Simulation summary

## gaseous C3F8, name: octafluoropropane
G0W0@ωB97X-D3(BJ)//ωB97X-D3(BJ) results
binding energy of the occupied level numbered 1 from the HOMO, degenerate sets counted once: 13.9 eV
binding energy of the occupied level numbered 2 from the HOMO, degenerate sets counted once: 15.7 eV
binding energy of the occupied level numbered 3 from the HOMO, degenerate sets counted once: 16.2 eV
binding energy of the occupied level numbered 4 from the HOMO, degenerate sets counted once: 16.5 eV
binding energy of the occupied level numbered 5 from the HOMO, degenerate sets counted once: 17.1 eV
binding energy of the occupied level numbered 6 from the HOMO, degenerate sets counted once: 17.7 eV

## gaseous Cu(acac)(NCMe), name: (acetonitrile)(acetylacetonato)copper
G0W0@ωB97X-D3(BJ)//ωB97X-D3(BJ) results
remark: not checked against measurements
binding energy of the occupied level numbered 1 from the HOMO, degenerate sets counted once: 7.0 eV
binding energy of the occupied level numbered 2 from the HOMO, degenerate sets counted once: 7.6 eV
binding energy of the occupied level numbered 3 from the HOMO, degenerate sets counted once: 7.8 eV
binding energy of the occupied level numbered 4 from the HOMO, degenerate sets counted once: 8.4 eV
binding energy of the occupied level numbered 5 from the HOMO, degenerate sets counted once: 9.5 eV
binding energy of the occupied level numbered 6 from the HOMO, degenerate sets counted once: 10.1 eV

## gaseous BCl2(OSiMe3), name: dichloro(trimethylsiloxy)borane
G0W0@ωB97X-D3(BJ)//ωB97X-D3(BJ) results
binding energy of the occupied level numbered 1 from the HOMO, degenerate sets counted once: 11.2 eV
binding energy of the occupied level numbered 2 from the HOMO, degenerate sets counted once: 11.2 eV
binding energy of the occupied level numbered 3 from the HOMO, degenerate sets counted once: 11.5 eV
binding energy of the occupied level numbered 4 from the HOMO, degenerate sets counted once: 11.9 eV
binding energy of the occupied level numbered 5 from the HOMO, degenerate sets counted once: 12.4 eV
binding energy of the occupied level numbered 6 from the HOMO, degenerate sets counted once: 12.5 eV

## gaseous TaCl4(NiPr2), name: tetrachloro(diisopropylamido)tantalum
G0W0@ωB97X-D3(BJ)//ωB97X-D3(BJ) results
remark: not checked against measurements
binding energy of the occupied level numbered 1 from the HOMO, degenerate sets counted once: 9.5 eV
binding energy of the occupied level numbered 2 from the HOMO, degenerate sets counted once: 10.4 eV
binding energy of the occupied level numbered 3 from the HOMO, degenerate sets counted once: 11.0 eV
binding energy of the occupied level numbered 4 from the HOMO, degenerate sets counted once: 11.5 eV
binding energy of the occupied level numbered 5 from the HOMO, degenerate sets counted once: 11.8 eV
binding energy of the occupied level numbered 6 from the HOMO, degenerate sets counted once: 12.3 eV

## gaseous Te(OMe)2, name: dimethoxotellurium
G0W0@ωB97X-D3(BJ)//ωB97X-D3(BJ) results
binding energy of the occupied level numbered 1 from the HOMO, degenerate sets counted once: 8.1 eV

## gaseous SiMe3(OMe), name: methoxytrimethylsilane
G0W0@ωB97X-D3(BJ)//ωB97X-D3(BJ) results
binding energy of the occupied level numbered 1 from the HOMO, degenerate sets counted once: 10.2 eV
binding energy of the occupied level numbered 2 from the HOMO, degenerate sets counted once: 10.7 eV
binding energy of the occupied level numbered 3 from the HOMO, degenerate sets counted once: 11.6 eV
binding energy of the occupied level numbered 4 from the HOMO, degenerate sets counted once: 11.7 eV
binding energy of the occupied level numbered 5 from the HOMO, degenerate sets counted once: 13.7 eV
binding energy of the occupied level numbered 6 from the HOMO, degenerate sets counted once: 13.8 eV

## gaseous Bi(OH)2, name: dihydroxobismuth
G0W0@ωB97X-D3(BJ)//ωB97X-D3(BJ) results
remark: not checked against measurements
binding energy of the occupied level numbered 1 from the HOMO, degenerate sets counted once: 7.9 eV
binding energy of the occupied level numbered 2 from the HOMO, degenerate sets counted once: 10.8 eV
binding energy of the occupied level numbered 3 from the HOMO, degenerate sets counted once: 11.1 eV
binding energy of the occupied level numbered 4 from the HOMO, degenerate sets counted once: 12.1 eV
binding energy of the occupied level numbered 5 from the HOMO, degenerate sets counted once: 12.3 eV
binding energy of the occupied level numbered 6 from the HOMO, degenerate sets counted once: 14.4 eV

## gaseous Rh(N2), name: (dinitrogen)rhodium
G0W0@ωB97X-D3(BJ)//ωB97X-D3(BJ) results
remark: not checked against measurements
binding energy of the occupied level numbered 1 from the HOMO, degenerate sets counted once: 7.0 eV
binding energy of the occupied level numbered 2 from the HOMO, degenerate sets counted once: 7.7 eV
binding energy of the occupied level numbered 3 from the HOMO, degenerate sets counted once: 8.0 eV
binding energy of the occupied level numbered 4 from the HOMO, degenerate sets counted once: 8.3 eV
binding energy of the occupied level numbered 5 from the HOMO, degenerate sets counted once: 8.6 eV
binding energy of the occupied level numbered 6 from the HOMO, degenerate sets counted once: 9.3 eV